{"compound": "amorphous phase of InGaZnO4 (270 K/ps quench)", "system": "O atom (bonded to 1 In, 1 Ga and 1 Zn; 3.19 Å from the defect) at interstitial H (charge -1; as H on metal; nearest metals In at 1.8 Å, Zn at 2.0 Å, Zn at 2.5 Å, Ga at 3.2 Å and Zn at 3.2 Å)", "method": "LAK on r2SCAN geometries", "remark": "such values missed their lab check; a learned potential made the glass; usually not the lowest form at this charge; includes a lasting rearrangement of the glass", "¹⁷O quadrupole coupling constant (C_Q) [MHz]": -4.33}